Calculated properties

MgPt<sub>2</sub>Al (I4/mmm)
functional: TPSS
DOS within ~0.2 eV of E<sub>F</sub>: 0.263 states/eV per atom
mean magnitude of the group velocity on the Fermi surface: 9.229 10⁵ m/s